Simulation summary

Task: estimate the r2SCAN meta-GGA result for the barium calcium copper phosphide BaCaCu$_{2}$P$_{2}$ (P$\bar{3}$m1).
Answer: ρλ along the worst axis 299 ×10⁻¹⁶ Ω m²

Task: estimate the r²SCAN+rVV10 result for C$_{9}$H$_{14}$N$_{4}$O$_{3}$ (Pc).
Answer: ΔE$_{f}$ -0.2 eV/atom

Task: estimate the r²SCAN+rVV10 shifted to the HSE06 gap result for the francium lithium ytterbium chloride Fr$_{2}$LiYbCl$_{6}$ (Fm$\bar{3}$m).
Answer: direct absorption edge (α = 10 μm⁻¹) 3.81 eV, absorption coefficient at 589 nm from direct transitions 0.00 per μm and photovoltaic efficiency limit of a 0.5 μm film from direct optical transitions 1.2 %

Task: estimate the r2SCAN meta-GGA result for Pd$_{6}$AgAu$_{5}$ intermetallic (Cmmm).
Answer: Pd–Au nearest-neighbor distance 2.75 Å and Pd–Ag nearest-neighbor distance 2.77 Å